Computed values

## underdense amorphous InGaZnO4 of density 5.24 g/cm³, O atom (bonded to 1 In and 2 Ga; 1.81 Å from the defect) at interstitial H (charge -1; as a hydroxyl; nearest metals Ga at 2.3 Å, Zn at 2.6 Å, Ga at 2.7 Å, Ga at 3.0 Å and In at 3.6 Å)
r2SCAN results
remark: such values missed their lab check; a learned potential made the glass; metals trap two of the electrons, and in HSE06 such forms are almost never as stable as charge +1; the sign means little, as η is near 1
quadrupole coupling C_Q of ¹⁷O: 4.15 MHz
field-gradient asymmetry η: 0.93